First-principles data

## SrScZn2 [P4/mmm]
r²SCAN results
DOS(E_F): 0.73 per eV per atom

## Sr3InGe3 [C2/m]
r²SCAN results
DOS(E_F): 0.18 per eV per atom

## YAu2Si2 [P4/nmm]
r²SCAN results
DOS(E_F): 0.28 per eV per atom

## Ca4TiTa3N8 [R-3m]
r²SCAN results
DOS(E_F): 0.29 per eV per atom

## AgBi2IrO6 [R3]
r²SCAN results
DOS(E_F): 0.15 per eV per atom

## HfI3 [P63/mcm]
r2SCAN+rVV10 results
DOS(E_F): 0.33 per eV per atom

## Ce5Ru19P12 [P-62m]
r²SCAN results
DOS(E_F): 0.55 per eV per atom

## Ba2InSn7 [P-4m2]
r²SCAN results
DOS(E_F): 0.42 per eV per atom

## PtZn5 [C2/m]
r²SCAN results
DOS(E_F): 0.22 per eV per atom

## TiVZn [P21/m]
r²SCAN results
DOS(E_F): 0.45 per eV per atom

## Nb6WIr [Amm2]
r²SCAN results
DOS(E_F): 0.52 per eV per atom

## MgAg2Zn2 [P4/mbm]
r²SCAN results
DOS(E_F): 0.20 per eV per atom

## Ca2Au15Bi2 [R-3m]
r²SCAN results
DOS(E_F): 0.32 per eV per atom

## Mg2CoGe [P63/mmc]
r²SCAN results
DOS(E_F): 0.27 per eV per atom

## MgPt2Cu [Cmmm]
r²SCAN results
DOS(E_F): 0.34 per eV per atom

## Ti3Rh2Ga3 [P-62m]
r²SCAN results
DOS(E_F): 0.41 per eV per atom